Calculated properties

compound  space group  case  theory  remark  result
gaseous SeCl3  -  name: selenium trichloride  binary-encounter-Bethe (BEB) theory on Hartree-Fock orbitals with an ωB97M-V threshold  not checked against measurements  total electron-impact ionization cross section at 70 eV 12.8 Å²; total electron-impact ionization cross section at 100 eV 12.2 Å²; total electron-impact ionization cross section at 200 eV 9.40 Å²; total electron-impact ionization cross section at 500 eV 5.36 Å²; total electron-impact ionization cross section at 1000 eV 3.20 Å²
tetragonal P42/nmc HfO2 with Ti substituting 3.12% of the cations  -  fully relaxed, single Hf31TiO64 SQS  r²SCAN+rVV10  -  mean Born effective charge of Ti 4.94 e; mean Born effective charge of Hf 5.29 e; mean Born effective charge of O -2.64 e
the reaction Ru(EtCp)* + O* → Ru(cyclo[C(CH2CH2)CHCHCHCH])* + OH* on Ru(10-11)  -  -  rev-vdW-DF2  this method puts whole depositions too far uphill  reaction energy (each species adsorbed separately) 0.35 eV
zinc-blende AlAs  #216  K-for-Al substitution  hybrid DFT (HSE06)  this charge state isn't settled  distance from the K atom to its nearest neighbour, As (charge +1) 2.95 Å; displacement of the K atom from the lattice site (charge +1) 1.19 Å
amorphous In-Zn-O with In:Zn = 2:1  -  Zn atom (bonded to 4 O; 3.98 Å from the defect) at an O vacancy holding one H (charge +1; as H on metal; the missing O was bonded to 3 In; nearest metals In at 2.0 Å, In at 2.1 Å, In at 2.8 Å, In at 3.3 Å and In at 3.7 Å)  HSE06 on r²SCAN geometries  such values missed their lab check; a learned potential made the glass  quadrupole coupling C_Q of ⁶⁷Zn -25.8 MHz
rhombohedral AlF3  -  C-for-F substitution  DFT (r2SCAN)  the spin is unsure  unpaired electrons (charge -3) 0.0; local moment on the C atom (charge +2, in its PAW sphere) 0.48 μB; local moment on the C atom (charge 0, in its PAW sphere) 0.49 μB; local moment on the C atom (charge -1, in its PAW sphere) 0.84 μB; local moment on the C atom (charge -2, in its PAW sphere) 0.39 μB
methylated amorphous SiO2 (a model of SiOCH), with 2.8 Si-CH3 and 1.4 OH per nm²  -  reaction [C4H10O3Si]H* + Ru(EtCp)2 → [C4H10O3Si]Ru(EtCp)* + EtCpH (Ru(EtCp)2 = bis(ethylcyclopentadienyl)ruthenium) at a full inhibitor layer of butyltrihydroxysilane (bound by Si(nBu)(OH)3 → SiC4H11O3* + H*; 2.8 per nm²), less one molecule per cell,, 1.45 nm² cell, gas at 10 Pa  transition-state theory on rev-vdW-DF2//r²SCAN+rVV10  not checked against measurements; an unconfirmed saddle; one patch of a glass that a learned potential made; the separated products may be too high; the slab may have a lower form; with estimated vibrations  log10 of the net rate per site in s⁻¹, ignoring competing reactions (150 °C) -16.4; log10 of the net rate per site in s⁻¹, ignoring competing reactions (250 °C) -12.4; log10 of the net rate per site in s⁻¹, ignoring competing reactions (350 °C) -9.9
Cu(CH3N(CH3)CH2C(CH3)O)* → Cu* + CH3N(CH3)CH2C(CH3)O* on Cu(111)  -  -  r²SCAN+rVV10//rev-vdW-DF2  the same calculation in rev-vdW-DF2 missed its lab check; DFT didn't follow the whole path  activation barrier from the adsorbed reactant 0.78 eV
gaseous AlBr2I  -  name: dibromoiodoaluminium  CCSD(T)//ωB97X-D3(BJ)  not checked against measurements  vertical electron affinity 0.29 eV; adiabatic electron affinity 1.60 eV; anion vertical detachment energy 2.65 eV
ZnInGaO4  R3m  Ti on Ga's site, ordered model, charge +1  hybrid DFT (HSE06)  its small supercell probably lowers the symmetry  on-site force constant of Ti (softest direction) 20.2 eV/Å²; on-site force constant of Ti (intermediate direction) 31.9 eV/Å²; on-site force constant of Ti (stiffest direction) 31.9 eV/Å²
[CrO2Cl2(OH)]⁻ anion in water  -  trigonal-bipyramidal geometry, singlet state  B3LYP-D4/C-PCM with no outer waters  -  shortest bond length from Cr to Cl 2.304 Å; longest bond length from Cr to Cl 2.403 Å; bond length from Cr to oxo 1.569 Å; bond length from Cr to hydroxide 1.830 Å
the aqueous reaction HCl + Hf(OH)3(NHHf(OH)3) → Hf(OH)3(NH2) + HfCl(OH)3  -  undissociated molecules at 1 mol/L in pure water, no explicit solvent  LC-ωPBE-D3(BJ)/SMD//B3LYP-D4  checked against only a few measurements  Gibbs energy of reaction at 25 °C -99.0 kJ/mol